1. CH3CCHCCH2* → CH2CCHCCH2* + H* on Al/Sc-terminated Al3Sc(111): r²SCAN+rVV10//rev-vdW-DF2 (remark: the same calculation in rev-vdW-DF2 missed its lab check) transition-state energy relative to the adsorbed reactant 0.91 eV
2. zinc blende gallium arsenide, Rh substitutional on Ga: DFT-r2SCAN shortest Rh–As separation, defect charge +1 2.39 Å, magnitude of the Rh displacement from its lattice site for defect charge +1 0.01 Å, shortest Rh–As separation, defect charge 0 2.37 Å, magnitude of the Rh displacement from its lattice site for defect charge 0 0.21 Å, shortest Rh–As separation, defect charge -1 2.38 Å, magnitude of the Rh displacement from its lattice site for defect charge -1 0.13 Å
3. α-quartz SiO2 (space group P3221), B on Si's site next to C on O's site, charge 0, C1 symmetry, local vibrational mode: the highest of 3, mainly a stretch of O-B: DFT-r2SCAN kinetic energy distribution (KED) fraction for the B atom in the defect 0.52, squared amplitude of the normalised mass-weighted eigenvector on one O atom at a distance of 1.35 Å from the defect B 0.34, kinetic energy distribution (KED) fraction for the C atom in the defect 0.03, tilt of the defect B atom's oscillation direction away from the c-axis 75 deg
4. ZnInGaO4 (space group R3m), Ti on In's site, ordered model, charge +1, no free-carrier scattering, 1e20 defects/cm³, averaged over directions: PBEsol (partly with r²SCAN force constants) + T-matrix and Boltzmann transport (remark: the same calculation in r2SCAN missed its lab check on dopants that give free carriers; the defect's scattering is probably a little low; the change in the bonds probably reaches beyond the atoms calculated; the real, disordered material conducts heat much less well; probably a little high, from the phonon mesh) phonon thermal conductivity degradation (T = 300 K) 11 %, defect contribution to the thermal resistivity at 300 K 5.3 m K/kW